Computed values

* Nb3B4 in Immm, structure optimized with r2SCAN, axes chosen so that c > b > a: r2SCAN + Boltzmann transport with a constant mean free path (remark: this method missed its lab check) ordinary weak-field Hall coefficient at 295 K (negative if electron-like) (field along a) -2.55 ×10⁻¹⁰ m³/C, ordinary weak-field Hall coefficient at 295 K (negative if electron-like) (field along b) -0.076 ×10⁻¹⁰ m³/C, ordinary weak-field Hall coefficient at 295 K (negative if electron-like) (field along c) -1.30 ×10⁻¹⁰ m³/C, ordinary weak-field Hall coefficient at 295 K (negative if electron-like) (averaged over directions) -1.31 ×10⁻¹⁰ m³/C
* C-type La2O3, Ge substituting for La (GeLa), Wyckoff 8a site, 6-fold coordinated by O, mean neighbour distance 2.45 Å: r2SCAN with HSE06 band edges (remark: r2SCAN misplaces the host's 4f levels; the host's gap may be too narrow; this method missed its lab check) transition level above valence band (+1/-1) 2.92 eV, transition level below conduction band (+1/-1) 2.00 eV